Simulation summary

r2SCAN gives AlPd$_2$Li [P4/mmm] a density of 7.59 g/cm³, a cohesive energy of 4.10 eV/atom and a states at Fermi level of 0.276 per eV per atom.
r2SCAN gives AlNbTa$_6$ [Pmn2$_1$] a density of 13.99 g/cm³, an energy above competing phases of 1 meV/atom, a cohesive energy of 7.35 eV/atom and a states at Fermi level of 0.96 per eV per atom.
LDA gives Zn$_2$PtPdBa [I4mm] a density of 9.60 g/cm³ and a states at Fermi level of 0.37 per eV per atom.
Measurements on Cu2ZnGeS4 (orthorhombic wurtz-stannite, Pmn21) find a density of 4.35 g/cm³ (calculated from X-ray cell). r2SCAN+rVV10 gives kesterite copper zinc germanium sulfide [I-4] a density of 4.46 g/cm³, an energy above competing phases of -7 meV/atom and a cohesive energy of 3.86 eV/atom.
PBE predicts that PdRu$_2$Zr$_3$ [P-3m1] has a density of 9.00 g/cm³, an energy above competing phases of 49 meV/atom, a cohesive energy of 6.57 eV/atom and a states at Fermi level of 0.67 per eV per atom.
r2SCAN predicts that WNbRbO$_6$ [P4$_1$] has a density of 5.38 g/cm³, an energy above competing phases of -24 meV/atom and a cohesive energy of 6.19 eV/atom.
rev-vdW-DF2 gives Ga$_2$PHSe [P-3m1] a density of 3.97 g/cm³.
r2SCAN+rVV10 gives PdOsAs$_4$ [Fdd2] a density of 9.24 g/cm³ and a cohesive energy of 4.52 eV/atom.
r2SCAN+rVV10 gives AlAgGeSe$_4$ [I-4] a density of 5.00 g/cm³, an energy above competing phases of -8 meV/atom and a cohesive energy of 3.66 eV/atom.
r2SCAN predicts that Zn$_6$Re [Fm-3m] has a density of 9.07 g/cm³, an energy above competing phases of -90 meV/atom, a cohesive energy of 2.44 eV/atom and a states at Fermi level of 0.14 per eV per atom.
r2SCAN+rVV10 gives Zr$_2$PdSe$_2$S$_4$ [P-3m1] a density of 4.71 g/cm³, an energy above competing phases of 13 meV/atom and a cohesive energy of 5.08 eV/atom.
As measured, Li3N (P6/mmm) has a density of 1.3 g/cm³. r2SCAN predicts that Li3N [P6/mmm] has a density of 1.33 g/cm³, an energy above competing phases of -252 meV/atom and a cohesive energy of 2.83 eV/atom.
r2SCAN gives Ga$_2$Ba$_2$H$_9$F [R3] a density of 3.93 g/cm³, an energy above competing phases of 36 meV/atom and a cohesive energy of 2.94 eV/atom.
r2SCAN predicts that KNa3Pb4O6 [R3] has a density of 6.14 g/cm³ and a cohesive energy of 3.69 eV/atom.
r2SCAN+U predicts that Cr$_2$FeLiO$_6$ [R3] has a density of 4.66 g/cm³, an energy above competing phases of 130 meV/atom and a states at Fermi level of 0.08 per eV per atom.
r2SCAN predicts that Ta$_3$Ca$_4$NaS$_{12}$ [I-42d] has a density of 3.43 g/cm³, an energy above competing phases of 68 meV/atom and a cohesive energy of 5.03 eV/atom.
PBE gives Cd$_3$PtPd$_2$Ra$_3$ [P-62m] a density of 8.99 g/cm³, a cohesive energy of 2.58 eV/atom and a states at Fermi level of 0.33 per eV per atom.
r2SCAN predicts that YTlS$_2$ [R-3m] has a density of 5.66 g/cm³, an energy above competing phases of -34 meV/atom and a cohesive energy of 4.76 eV/atom.
r2SCAN+rVV10 predicts that Na2InPb [Pmmm] has a density of 5.78 g/cm³, an energy above competing phases of 66 meV/atom, a cohesive energy of 2.18 eV/atom and a states at Fermi level of 0.40 per eV per atom.
r2SCAN predicts that HfMgN$_2$ [R-3m] has a density of 8.54 g/cm³, an energy above competing phases of 13 meV/atom and a cohesive energy of 6.08 eV/atom.
r2SCAN gives K2Zn5Sb4 [I-42m] a density of 5.22 g/cm³, a cohesive energy of 2.05 eV/atom and a states at Fermi level of 0.034 per eV per atom.
r2SCAN+rVV10 gives Ti$_2$Ca$_3$ON$_4$ [Immm] a density of 3.51 g/cm³, an energy above competing phases of 36 meV/atom and a cohesive energy of 5.83 eV/atom.
r2SCAN gives AlPt$_2$Li [P4/mmm] a density of 13.12 g/cm³, a cohesive energy of 5.10 eV/atom and a states at Fermi level of 0.19 per eV per atom.
When Bi2Mg2Ca (P-3m1) is measured, the density is 5.8 g/cm³ (Al2CaSi2 type, direct density measurement). r2SCAN+rVV10 predicts that Bi$_2$Mg$_2$Ca [P-3m1] has a density of 5.66 g/cm³, an energy above competing phases of -93 meV/atom and a cohesive energy of 2.89 eV/atom.